DFT results

We ran r²SCAN+rVV10 on 2H graphite (C) (-0.5% isotropic strain within the (0001) plane) and found that its minimum optical phonon frequency ω_min at the Γ point (imaginary modes negative) is 48.36 cm-1.
We ran DFT-LDA on Al2NP (space group P3m1, No. 156) and found that its minimum optical phonon frequency ω_min at the Γ point (imaginary modes negative) is 148.8 cm-1.
We ran DFT (PBEsol) on V2Sr3O8 (space group R-3m, No. 166) and found that its minimum optical phonon frequency ω_min at the Γ point (imaginary modes negative) is -77.80 cm-1, its mean high-frequency relative permittivity is 3.917, its direction-averaged n(0) is 1.979 and its ne − no is 0.013.
When NaAsF6 (space group Fm-3m, No. 225) is calculated with DFT (PBEsol), the minimum optical phonon frequency ω_min at the Γ point (imaginary modes negative) is -42.11 cm-1, the mean high-frequency relative permittivity is 1.743, the direction-averaged n(0) is 1.320 and the ne − no is 0.000.